Computed values

Task: estimate the HSE06 result for Fe incorporated on the Ti sublattice in anatase titanium dioxide (charge +1, spin 3/2, about D2d symmetry, nucleus: Ti with 6 O at 1.88 to 2.01 Å, 3.04 Å from the atom with the most spin, mean of 4 alike) (remark: hardly checked against measurements for such a metal; a lower, rearranged state exists).
Answer: principal value of A(⁴⁷Ti) with the smallest magnitude -0.92 MHz, ⁴⁷Ti principal hyperfine coupling constant (intermediate in magnitude) -1.19 MHz, principal titanium-47 hyperfine parameter of greatest magnitude -1.85 MHz and a_iso^core(⁴⁷Ti) 0.04 MHz